Computed values

CdSe (P3₂21) was studied in Boltzmann transport at a constant relaxation time (r2SCAN's bands fitted to HSE06's, with spin-orbit coupling), where its (S²σ)_max for electron doping (CRTA, τ = 10 fs, T = 600 K) equals 3.7 μW/(cm K²), its peak thermoelectric power factor (PF) for electrons along the most favorable axis at 600 K with a constant relaxation time of 10 fs equals 3.8 μW/(cm K²), its maximum p-type power factor at 600 K (τ = 10 fs) equals 49.7 μW/(cm K²), its (S²σ)_max for hole doping along the highest-PF axis (CRTA, τ = 10 fs, T = 600 K) equals 69.3 μW/(cm K²), its hole conductivity effective mass at p = 10²¹ cm⁻³ and 600 K equals 1.00 m_e and its Seebeck coefficient at 600 K and a hole concentration of 10²¹ cm⁻³ in the constant relaxation time approximation equals 132.4 uV/K.

Within r2SCAN with independent particles and HSE06's gap, at long wavelengths, Ag₂WO₄ (Pnnm) (gap: HSE06, wavelength: 589, thickness: 500) is found to have a zero-frequency IPA refractive index n(0) of 2.18 and a long-wavelength birefringence in the independent-particle approximation of 0.087.

TbCu3Te3 (R-3) was studied in HSE06 (remark: 4f levels left out), where its calculated electronic band gap equals 1.29 eV.

Within the bands' velocities (r2SCAN, with PBEsol's spin-orbit correction), Sc4GeTe3 (I4/mmm) is found to have an ω_p (r2SCAN + SOC correction, if any) of 3.57 eV.

Tb₂Ni₂Zn (001) (Immm) (spin-unpolarized) was studied in r2SCAN, where its vacuum work function equals 2.59 eV.

The (11-20) surface of V2Mn3Ga (P-3m1) was studied in r2SCAN, where its surface energy γ equals 1.92 J/m^2.

Within r2SCAN, LaMg₂Ni₉ (11-26) (R-3m) is found to have a surface energy γ of 1.74 J/m^2.

Within r2SCAN+rVV10, K₂TlGdI₆ (P2₁/c) is found to have a K_0 of 14 GPa.

Within r2SCAN, La4GeSbTe2 (P2/m) is found to have a plasma energy (minimum over polarisation directions) of 2.94 eV, a ratio of the two largest principal plasma energies (smaller/larger) of 0.99, an α_sol (flat surface) of 66 %, a visible light transmission (VLT) at 10 nm film thickness of 46 %, a negative of the ratio of the real to the imaginary part of the permittivity at 633 nm of 0.00 and a reflectance at 633 nm of 30 %.

ilmenite-type MgGeO3 (R-3) was studied in an optimally tuned hybrid (PBE-based), where its tuned short-range Fock exchange fraction α equals 28.8 % and its spread of the Wannier function used for tuning equals 0.85 Å².

Within r2SCAN, Ba₃Sc₂O₆ (I4/mmm) is found to have a shear modulus μ of 49 GPa and a modulus of elasticity in tension of 126 GPa.

Ag₂BeSiSe₄ (I-4) was studied in a photodiode's simulation (drift-diffusion, with HSE06's gap and carriers and r2SCAN's spectrum) (remark: for evenly absorbed light, since the calculation absorbs none), where its photodiode 3 dB bandwidth equals 12.58 GHz and its photocurrent density at saturation equals 4471.7 A/cm².